DFT results

With r²SCAN, we obtain for the (101) surface plane of TiNbC2 (titanium niobium carbide) in C2/m a work function Φ of 3.69 eV.

With r²SCAN, we obtain for the (110) surface plane of Sr2Rh2Sb (strontium rhodium antimonide) in C2/c a work function Φ of 2.34 eV.

Calculations on the (10-12) surface of Sc4SiN3 in P63/mmc with r²SCAN yield a work function Φ of 3.11 eV.

With GGA-PBEsol, we obtain for the (023) surface plane of Zr4AlC2 (zirconium aluminum carbide) in Cmcm a work function Φ of 3.60 eV.

With r²SCAN, we obtain for the (-111) surface plane of MnPd15Se32 (manganese palladium selenide) in P-1 a work function Φ of 5.20 eV.

Calculations on the (12-1) surface plane of Pd5B (palladium boride) in P21/c with r²SCAN yield a work function Φ of 4.61 eV.

With r²SCAN, we obtain for the (111) surface of Sc5Co2 in C2/c (no spin) a work function Φ of 2.92 eV.

Calculations on the (100) surface of CaCu3Ir4O12 in Im-3 with r²SCAN yield a work function Φ of 6.44 eV.

With r²SCAN, we obtain for the (100) surface plane of La4Ni2Ru intermetallic in I-42d (spin-unpolarized) a work function Φ of 2.47 eV.

With r²SCAN, we obtain for the (010) surface plane of La2Ni2Ag intermetallic in Cmmm (spin-unpolarized) a work function Φ of 3.49 eV.

Calculations on the (101) surface plane of ZrFeP (zirconium iron phosphide) in Pnma (spin-unpolarized) with GGA-PBEsol yield a work function Φ of 3.46 eV.

Calculations on the (331) surface of Co2InGe in Fm-3m with r²SCAN yield a work function Φ of 4.49 eV.

Calculations on the (10-11) NiAs-type TeZr surface with r²SCAN yield a work function Φ of 3.46 eV.

Calculations on the (011) surface plane of V6O11 (vanadium oxide) in P-1 with r²SCAN yield a work function Φ of 4.63 eV.

Calculations on the (210) surface plane of Hf5TaGe4 (hafnium tantalum germanide) in P4/m with r²SCAN yield a work function Φ of 3.98 eV.

Calculations on the (0001) surface of Ti2PbC in P63/mmc with r²SCAN yield a work function Φ of 4.66 eV.

Calculations on the (109) surface plane of Nb5W4 intermetallic in I4/mmm with r²SCAN yield a work function Φ of 4.65 eV.

Calculations on the (131) surface plane of Y5HfN6 (yttrium hafnium nitride) in C2/m with r²SCAN+rVV10 yield a work function Φ of 1.90 eV.

Calculations on the (001) surface plane of Eu11Zn6Sb12 (europium zinc antimonide) in C2/m with r²SCAN+rVV10 yield a work function Φ of 3.91 eV.

Calculations on the (013) surface plane of HfMoAl intermetallic in Imma with r²SCAN yield a work function Φ of 3.88 eV.

Calculations on the (061) surface plane of YFeSi2 (yttrium iron silicide) in Cmcm with r²SCAN yield a work function Φ of 3.95 eV.

With r²SCAN, we obtain for the (01-11) surface plane of Ta4W2Mo3 intermetallic in P-3m1 a work function Φ of 3.88 eV.

With GGA-PBEsol, we obtain for the (310) surface plane of Hf4TaN4 (hafnium tantalum nitride) in I4/m a work function Φ of 2.84 eV.

Calculations on the (11-26) surface plane of TaBe3 intermetallic in R-3m with r²SCAN yield a work function Φ of 4.43 eV.